Calculated properties

Within PBE, L11 PdPt in R-3m, no. 166 is found to have a volume of 15.4 Å³/atom.

Within PBEsol, Ta3NbN4 in Cm is found to have a density of states within about 0.4 eV of the Fermi level of 0.174 states/eV per atom.